Computed values

WC predicts that tetragonal Ag<sub>2</sub>InGaSe<sub>4</sub> (I-4, No. 82) has an atomic volume of 25.9 A^3/atom. PBEsol+D3(BJ) predicts that hexagonal CsLuO<sub>2</sub> (P6<sub>3</sub>/mmc, No. 194) has a theoretical band gap of 2.44 eV. LDA predicts that thortveitite-type Sc<sub>2</sub>Ge<sub>2</sub>O<sub>7</sub> (remark: doubtful: it includes the strain energy of another functional's geometry) has a ΔH<sub>f</sub> of -2.88 eV/atom. PBEsol gives Cu2CdTiS4 (I-42m) (-0.5% uniaxial strain along [100]) (remark: doubtful) a mean high-frequency relative permittivity of 11.17 and a n<sub>avg</sub> (long-wavelength limit, mean over directions) of 3.343. PET-OMat-S (machine-learned potential) gives trigonal Ba<sub>2</sub>Ni<sub>3</sub> (P-3m1, No. 164) an atomic volume of 27.8 A^3/atom. MS0 gives orthorhombic Al<sub>2</sub>Ga<sub>3</sub>N<sub>3</sub>O<sub>3</sub> (Pmm2, No. 25) a ΔH<sub>f</sub> of -1.56 eV/atom. r2SCAN+rVV10 gives tetragonal Mg<sub>3</sub>Ir<sub>2</sub>Ag (P4/mmm, No. 123) an atomic volume of 15.5 A^3/atom. r2SCAN+rVV10 predicts that monoclinic Sr<sub>2</sub>Pb<sub>4</sub>Te<sub>5</sub>S (C2/m, No. 12) (on the lattice of Sr2Sn4Te5S) has a theoretical band gap of 1.42 eV.